1. interfacial Si in the Ir(111)/Si3N4(0001) coincidence interface (beta polymorph of Si3N4), most stable site, one solute atom per 1.60 nm², matched at 25:3 surface cells, rotated by 30°, Si3N4 strained by 3.2% and 3.2%: r2SCAN (remark: an idealized interface, with no sites tried inside the Si3N4) minimum Si-N distance from the solute 1.76 Å, Bader charge on the Si solute atom 1.66 e, atomic volume of the Si solute (Voronoi) 14.8 Å^3
2. Si at the Cu/TaN coincidence phase boundary, (111) plane of Cu against the N-terminated (0001) plane of WC-type TaN, most stable site, one solute atom per 0.66 nm², matched at 4:3 surface cells, rotated by 30°, TaN strained by -0.6% and -0.6%: r2SCAN (remark: an idealized interface, with no sites tried inside the TaN) minimum Si-N distance from the solute 1.75 Å, Bader charge on the Si solute atom 0.92 e, atomic volume of the Si solute (Voronoi) 10.1 Å^3